Calculated properties

Task: estimate the r2SCAN + spin-orbit coupling result for Cl6KNaZr [No. 163].
Answer: hole-band spin splitting 0.00 meV, k-linear spin-splitting coefficient of the valence band 0.00 eV Å, conduction-band spin splitting 0.00 meV and coefficient α of the linear-in-k spin splitting in the conduction band 0.00 eV Å